At the PBEsol on HSE06 geometries level, an arsenic dopant on a nitrogen site next to a lithium dopant on a gallium site in hexagonal GaN (charge -1, spin 1/2, about C3v symmetry, nucleus: Ga with 4 N at 1.96 to 1.97 Å, 3.49 Å from the atom with the most spin) (remark: the isotropic part lacks core polarization) shows an isotropic ⁶⁹Ga hyperfine coupling a of 0.31 MHz and an axial ⁶⁹Ga hyperfine coupling b (A∥ = a + 2b) of 0.41 MHz.